Computed values

| compound | case | functional | remark | result |
|---|---|---|---|---|
| H-covered Si(001)-2×1 | reaction Si3H8(g) + H* → SiH3* + Si2H6(g) (exchange with a surface group; the molecule's Si atom gives one of its own H atoms to the leaving group, and takes the surface's) at a surface Si atom, 2.36 nm² cell | transition-state theory on rev-vdW-DF2//r²SCAN+rVV10 | not checked against measurements | log k (base 10, s⁻¹) referenced to the adsorbed state, T = 800 °C 4.6; log k (base 10, s⁻¹) referenced to the adsorbed state, T = 1000 °C 5.9 |
| clean Si(001)-(2×1) with a subsurface Ge atom under the reaction site | reaction SiH4(g) → SiH3* + H* (dissociative adsorption) at the two atoms of one dimer (bare Si and bare Si), A = 2.36 nm² per surface cell | transition-state theory on HSE06-D3(BJ)//r²SCAN+rVV10 | r2SCAN+rVV10 missed its lab check on barriers | log k (base 10, s⁻¹) referenced to the adsorbed state, T = 800 °C 10.8; log k (base 10, s⁻¹) referenced to the adsorbed state, T = 1000 °C 11.0 |
| α-cristobalite SiO$_{2}$(101) terminated by 4.9 non-geminal single silanol groups per nm² | reaction Zr-O-H* + Hf(NMe2)4 → Zr-O-Hf(NMe2)3* + HNMe2 (next cycle's ligand exchange; following O-H* + ZrCl4 → O-ZrCl3* + HCl and then O-ZrCl3* + H2O → O-ZrCl2(OH)* + HCl and then O-ZrCl2(OH)* + H2O → O-ZrCl(OH)2* + HCl and then O-ZrCl(OH)2* + H2O → O-Zr(OH)3* + HCl; the grafted Zr is bonded to one O and one OH of the surface), A = 1.63 nm² per surface cell | transition-state theory on r²SCAN+rVV10 | this method missed its lab check on barriers; a lower path may exist; the products lie above the transition state | log k (base 10, s⁻¹) referenced to the adsorbed state, T = 100 °C 11.1; log k (base 10, s⁻¹) referenced to the adsorbed state, T = 200 °C 11.4; log k (base 10, s⁻¹) referenced to the adsorbed state, T = 300 °C 11.6; log k (base 10, s⁻¹) referenced to the adsorbed state, T = 400 °C 11.7 |